First-principles data

When a free-standing (-101) slab of monoclinic (P21/c) Hf0.5Zr0.5O2 with 8 cation layers (Hf and Zr in alternate planes, with 2 H2O taken up on each face per 35 Å² cell) is calculated with r2SCAN on r2SCAN+rVV10 geometries (remark: the same calculation in r2SCAN+rVV10 missed its lab check), the surface energy γ (mean of both faces, relative to the crystal and free H2O at 0 K) is 0.12 J/m2 and the reaction energy per H2O taken up by the bare film (negative if exothermic) is -1.544 eV. We ran LDA on r2SCAN+rVV10 geometries on an unsupported 8-cation-layer HfO2 (001) slab cleaved from the antipolar Pbca phase (indexed on a 10.0 × 5.2 × 5.0 Å cell, bare) (remark: not checked against measurements) and found that its surface energy γ (mean of both faces) is 2.01 J/m2, its total energy relative to the bulk m-phase (P21/c) is 437.5 meV per cation, its bulk energy difference ΔE, parent phase minus monoclinic (P21/c) phase is 28.9 meV per cation and its absolute difference in E_vac between the top and bottom surfaces is 0.00 eV. When a free-standing (110) film of 12 cation layers cut from tetragonal (P42/nmc) ZrO2 (indexed on a 3.6 × 3.6 × 5.2 Å cell, bare) is calculated with r2SCAN+rVV10 (remark: not checked against measurements; it may have no barrier to the lower form; only metastable), the surface energy γ (mean of both faces) is 1.98 J/m2, the total energy relative to the bulk m-phase (P21/c) is 332.8 meV per cation, the energy relative to the most stable structure found for this film is 21 meV per cation and the absolute difference in E_vac between the top and bottom surfaces is 0.01 eV.